Q: What does r2SCAN shifted to the HSE06 gap with spin–orbit coupling give for CsPaB2O6 (Pmn21)?
A: The static refractive index n(0) is 1.67, the ion-clamped dielectric constant is 2.80, the n at 589 nm is 1.70, the birefringence in the long-wavelength limit is 0.025, the birefringence Δn at 589 nm is 0.028 and the V-number is 46.

Q: What does r2SCAN give for Rh2AuGa2 (P4/mbm)?
A: The optical reflectivity R at 450 nm is 39 %, the optical reflectivity R at 550 nm is 49 %, the optical reflectivity R at 633 nm is 57 % and the optical reflectivity R at 650 nm is 59 %.

Q: What does r2SCAN shifted to the HSE06 gap give for Li3Nd2YSe6 (C2/m)?
A: The refractive index n for 589 nm light polarised normal to (001) is 2.58, the refractive index for 589 nm light polarised parallel to the a-axis is 2.72 and the real part of the refractive index for E ∥ b at 589 nm is 2.72.

Q: What does r2SCAN give for RbY(SeO4)2 (P-3)?
A: The electron effective mass m_n* (density of states) is 0.63 m0, the conduction-band effective DOS at 300 K is 1.2e+19 cm^-3, the E_CB2 − E_CB1 is 1.13 eV, the valence-band hole effective mass is 11 m0, the hole DOS effective mass is 19 m0 and the VB effective density of states at 300 K is 2e+21 cm^-3.

Task: estimate the r2SCAN result for Pt2AuAl4 (C2/m).
Answer: density of states at the Fermi energy 0.30 per eV per atom

Task: estimate the r2SCAN+rVV10 result for RbNaMgCl4 (P21/m).
Answer: hole effective mass along [010] 0.73 m0 and m_h at 8° to the (100) plane normal 36 m0

Task: estimate the r2SCAN result for Sc2MgZrC (P4/mmm).
Answer: Sc 3d orbital occupancy per atom 1.8, normalized first moment of the occupied Sc 3d projected density of states about E_F -1.34 eV, Zr 4d orbital occupancy per atom 3.2, normalized first moment of the occupied Zr 4d projected density of states about E_F -1.40 eV, C 2p orbital occupancy per atom 3.5 and normalized first moment of the occupied C 2p projected density of states about E_F -2.57 eV

Task: estimate the r2SCAN shifted to the HSE06 gap result for Li3TlRh2O6 (C2/m).
Answer: absorption threshold for vertical transitions at α = 1 μm⁻¹ 3.33 eV, computed blueshift of the absorption onset from the bandgap 0.43 eV, absorption threshold for vertical transitions at α = 10 μm⁻¹ 3.47 eV, direct contribution to the absorption coefficient at 589 nm 0.00 per μm and ideal solar cell efficiency η (thickness L = 0.5 μm, direct absorption) 1.8 %

Task: estimate the r2SCAN+U result for Mg2MnHfO6 (R3).
Answer: computed bandgap 2.48 eV

Q: What does r2SCAN give for Mg4Pt2GaSi (P-6m2)?
A: The wavelength of the reflectance dip is 690 nm and the reflectivity at the bottom of the spectral dip is 50 %.

Task: estimate the r2SCAN result for Ba7Ge6 (Pnma).
Answer: single-crystal elastic constant C11 38.5 GPa, single-crystal elastic constant C12 14.0 GPa, single-crystal elastic constant C13 20.8 GPa, single-crystal elastic constant C22 49.8 GPa, single-crystal elastic constant C23 21.5 GPa and single-crystal elastic constant C33 52.6 GPa

Task: estimate the r2SCAN result for La2Ni4AuP3 (P-4m2).
Answer: mean imaginary part of the interband dielectric function from 800 to 2500 nm 25

Task: estimate the r2SCAN+U result for Cu2AlF6 (Pnnm).
Answer: μ_0M 0.11 T

Q: What does r2SCAN give for Nb2Ga3 (Fdd2)?
A: The Bader volume averaged over Nb sites is 15.9 Å^3 and the Bader volume averaged over Ga sites is 16.0 Å^3.

Task: estimate the r2SCAN+rVV10 result for ZnC2O4·4H2O (P3121).
Answer: effective mass of holes in the c direction 5.6 m0

Task: estimate the r2SCAN result for SrMgZn11 (C2/m).
Answer: E_form -0.12 eV per atom

Q: What does r2SCAN give for Ti5Pd4In (Pmmm)?
A: The Ti 3d orbital occupancy per atom is 2.8, the normalized first moment of the occupied Ti 3d projected density of states about E_F is -1.70 eV, the Pd 4d orbital occupancy per atom is 9.2, the normalized first moment of the occupied Pd 4d projected density of states about E_F is -3.75 eV, the In 5s orbital occupancy per atom is 1.1 and the normalized first moment of the occupied In 5s projected density of states about E_F is -6.48 eV.

Q: What does HSE06 give for barium selenide (R3m)?
A: The computed E_g^dir is 3.22 eV and the bandgap calculated with spin–orbit coupling (SOC) is 2.81 eV.
As measured, BaSe (NaCl structure, Fm-3m) has a smallest direct gap of 3.66 eV (2 K, at X) and a band gap of 3.42 eV (2 K, indirect, X-Gamma).

Task: estimate the r2SCAN result for RbTcO3 (P-1).
Answer: electron effective mass m_n* (density of states) 9.0 m0, conduction-band effective DOS at 300 K 6.8e+20 cm^-3, energy distance to the next-lowest conduction band with the same spin orientation 0.41 eV, valence-band hole effective mass 3.0 m0, hole DOS effective mass 5.8 m0 and VB effective density of states at 300 K 3.5e+20 cm^-3

Q: What does r2SCAN+rVV10 give for K2Sb2TeS3 (P1)?
A: The energy separation ΔE to the next valence band is 0.38 eV.

Q: What does HSE06 give for AcGaAlH (P3m1)?
A: The computed E_g^dir is 1.02 eV, the bandgap calculated with spin–orbit coupling (SOC) is 0.20 eV and the computed lowest direct bandgap including spin-orbit interaction is 0.95 eV.

Q: What does r2SCAN give for Ag6AuBi (P4/mmm)?
A: The Ag 4d contribution to N(E_F) in states per eV per Ag atom is 0.042, the Au 5d contribution to N(E_F) in states per eV per Au atom is 0.073, the Bi 6s contribution to N(E_F) in states per eV per Bi atom is 0.029 and the Bi 6p contribution to N(E_F) in states per eV per Bi atom is 0.59.

Q: What does r2SCAN give for lithium gadolinium tetraphosphate (C2/c)?
A: The VB effective density of states at 300 K is 9.4e+20 cm^-3, the spacing between the uppermost valence band and the next one of like spin is 0.00 eV and the energy distance to the opposite-spin VBM is 0.04 eV.

Q: What does r2SCAN give for HoHTe (P-6m2) (remark: 4f levels left out)?
A: The computed bandgap is 1.95 eV.